First-principles data

[LAK on r²SCAN geometries] reduced-density amorphous InGaZnO4 (ρ = 5.53 g cm⁻³), In atom (neighbours O at 2.04, 2.09, 2.29 and 2.44 Å; H at 1.72 Å; nearest metal Zn at 3.12 Å; 1.72 Å from the defect) at an O vacancy holding two H (charge 0; as two H on metals; the missing O was bonded to 2 In and 1 Zn; nearest metals In at 2.0 Å, Zn at 2.1 Å, In at 2.1 Å, Zn at 3.6 Å and Zn at 3.6 Å) (remark: such values missed their lab check, which had only other elements; a learned potential made the glass): ¹¹⁵In nuclear quadrupole coupling constant (C_Q) = -485 MHz, asymmetry parameter of the nuclear quadrupole interaction = 0.55